Computed values

monoclinic LiAgAs$_{2}$Te$_{4}$ in #12 | r²SCAN+rVV10 | lowest optical phonon frequency ω$_{opt}$(Γ) 34 cm-1 | wavenumber of the highest vibrational mode at the Brillouin zone center with TO–LO splitting 292 cm-1